DFT results

1. Cd4 S2 Se1 Te1 in I-42m, no. 121: r²SCAN+rVV10 and r²SCAN (remark: signs depend on the cell's orientation) e14 coefficient 0.22 C m⁻², e36 coefficient 0.23 C m⁻²